WMoSSe3 (space group Cm)
functional: r²SCAN+D3(BJ)
hole effective mass m$_h$* harmonically averaged over directions: 0.875 m_0

Mg3P2 (space group Pn-3m)
functional: rSCAN
hole effective mass m$_h$* harmonically averaged over directions: 0.666 m_0

Hf$_2$SSe$_3$ (space group No. 6), sheet, 1L
functional: r²SCAN+rVV10
hole effective mass m$_h$* harmonically averaged over directions: 0.206 m_0

YInSc$_4$AlN$_7$ (space group No. 44)
functional: DFT-PBE
hole effective mass m$_h$* harmonically averaged over directions: 0.429 m_0

K$_3$TaSb$_2$O$_9$ (space group No. 65)
functional: DFT-PBEsol
remark: doubtful
hole effective mass m$_h$* harmonically averaged over directions: 1.201 m_0

CsRb3Se6 (space group Cm)
functional: DFT-PBEsol
hole effective mass m$_h$* harmonically averaged over directions: 1.494 m_0
energy of mixing ΔE$_{mix}$ (reference states: Rb$_2$Se$_3$ and Cs$_2$Se$_3$, both in space group Cmc21): -0.363 meV atom⁻¹

Mo$_2$S$_3$Se (space group No. 8)
functional: DFT (LDA)
hole effective mass m$_h$* harmonically averaged over directions: 0.788 m_0

Rb$_2$Mg$_2$Br$_3$I$_3$ (space group No. 187)
functional: BLYP+D3
hole effective mass m$_h$* harmonically averaged over directions: 0.996 m_0
G$_H$: 9.09 GPa
Hill-averaged Young's modulus: 23.77 GPa
elastic stiffness c11: 37.13 GPa
elastic stiffness c12: 13.81 GPa
elastic stiffness c13: 8.58 GPa

Al$_3$GaB$_2$P$_6$ (space group No. 6)
functional: PW91
hole effective mass m$_h$* harmonically averaged over directions: 0.308 m_0

Hf$_2$GeSiO$_8$ (space group No. 12)
functional: DFT-PBE
hole effective mass m$_h$* harmonically averaged over directions: 1.779 m_0

Cs$_2$Pb$_2$Sn$_2$O$_7$ (space group No. 147)
functional: DFT-PBEsol
remark: doubtful
hole effective mass m$_h$* harmonically averaged over directions: 4.164 m_0

rhombohedral BiGeSbTe4 (space group No. 160)
functional: vdW-DF
remark: doubtful: the gap is so narrow that the bands may be inverted
hole effective mass m$_h$* harmonically averaged over directions: 0.986 m_0

Sb$_2$Te$_3$ (antimony(III) telluride) (space group No. 62), sheet, 1L
functional: DFT (LDA)
hole effective mass m$_h$* harmonically averaged over directions: 0.469 m_0

Sn$_2$ZnO$_3$ (space group No. 12)
functional: DFT-PBEsol
hole effective mass m$_h$* harmonically averaged over directions: 0.746 m_0

Ti$_2$GeO$_6$ (space group No. 5)
functional: LAK
remark: doubtful
hole effective mass m$_h$* harmonically averaged over directions: 3.857 m_0

BiSeI (space group Pnma)
functional: DFT-PBEsol
remark: doubtful
hole effective mass m$_h$* harmonically averaged over directions: 0.663 m_0